Simulation summary

Compound, System, Method, Remark, log10 of the uptake rate on oxidised W over that on SiO2 at 150 °C, log10 of the uptake rate on oxidised W over that on SiO2 at 250 °C, log10 of the uptake rate on oxidised W over that on SiO2 at 350 °C
non-crystalline WO3 bearing 4.1 surface OH per nm² to mimic the native oxide of W metal in comparison with non-crystalline SiO2 bearing 4.1 surface OH per nm², "initial uptake of dicarbonyl(methylcyclopentadienyl)(nitrosyl)molybdenum with no inhibitor, precursor at 10 Pa", transition-state theory on rev-vdW-DF2//r2SCAN+rVV10 (no better than guessing on published processes), "this method missed its lab check on sticking probabilities; first steps on ideal surfaces, not a film's selectivity; one patch of a glass that a learned potential made; the slab has a lower form; this approach missed its lab check on selectivity; uptake on oxidised W may be too low", 8.9, 7.1, 5.9